First-principles data

r2SCAN+D3(BJ) run on 3R-S₂W, ε_biax = -2.25% in the (0001) plane finished: mean electron effective mass = 0.49 electron masses
PBE+U run on BaFe₂O₆Ti (R3) (remark: doubtful) finished: mean electron effective mass = 5.14 electron masses
r²SCAN run on ordered Sn₀.₂₅Si₀.₇₅C (Amm2), under uniaxial strain of +1.6% in the [100] direction finished: mean electron effective mass = 0.29 electron masses
vdW-DF-cx run on Ba₂O₉SrZr₃ (Amm2) finished: mean electron effective mass = 0.51 electron masses
PBE+D3(BJ) run on I₄PbZn (P3m1) finished: mean electron effective mass = 0.46 electron masses
GGA-PBEsol run on O₅Ta₂ (Cmmm), under uniaxial strain of -1.5% in the [010] direction (remark: doubtful) finished: mean electron effective mass = 0.39 electron masses
GGA-PBEsol run on O₅TiW (Pmc2₁) finished: mean electron effective mass = 0.94 electron masses
GGA-PBEsol run on GaNbO₆Pb₂ (P4/mmm) (remark: doubtful) finished: mean electron effective mass = 0.40 electron masses
mBJ run on AlGaIn₂O₆ (P-6m2), constrained to the Sc₂GaAlO₆ lattice finished: mean electron effective mass = 0.36 electron masses
PBEsol+SOC run on alpha-H₂LiN finished: mean electron effective mass = 0.55 electron masses
GGA-PBE run on HfO₆Pb₂Sn (Pmm2) finished: mean electron effective mass = 0.43 electron masses
GGA-PBE run on O₃SnZn (C2/m), under uniaxial strain of -2% in the [010] direction finished: mean electron effective mass = 0.17 electron masses
LDA run on CdGa₄O₈Zn (F-43m), ε_biax = -3.6% in the (110) plane finished: mean electron effective mass = 0.23 electron masses
GGA-PBE run on ordered Al₀.₂₅Ga₀.₇₅P (P-43m) finished: mean electron effective mass = 0.19 electron masses
GFN1-xTB (tight binding) run on MoS₃SeW (Cm) finished: mean electron effective mass = 0.79 electron masses
GGA-PBEsol run on Hf₂O₈SiZr (I-4m2) finished: mean electron effective mass = 0.57 electron masses
GGA-PBE run on W3S5Se, sheet, +2.25% uniaxial strain along a shortest lattice vector, other dimensions held finished: mean electron effective mass = 0.29 electron masses
mBJ run on O₂SnZn (P4mm) finished: mean electron effective mass = 0.58 electron masses
GGA-PBE run on M'-LuO₄Ta (P2/c), ε_biax = +2% in the (001) plane finished: mean electron effective mass = 2.11 electron masses
AM05 run on Al₃La₂O₉Y (Cmmm) finished: mean electron effective mass = 0.53 electron masses
GFN1-xTB (tight binding) run on beta-N₄Si₃, ε_biax = +2% in the (10-10) plane (remark: doubtful) finished: mean electron effective mass = 1.37 electron masses [measured: N4Si3 (amorphous): electron mass = 0.5 m_e (film, approximate value)]
LDA (VWN) run on BiSbSe2Te (R3m) (remark: doubtful: the gap is so narrow that the bands may be inverted) finished: mean electron effective mass = 0.11 electron masses
PBE+D3(BJ) run on CuPS₂ (Pnma) (remark: doubtful: the gap is so narrow that the bands may be inverted) finished: mean electron effective mass = 0.38 electron masses
r²SCAN run on GeSi₂ (C2/m) (remark: doubtful) finished: mean electron effective mass = 0.21 electron masses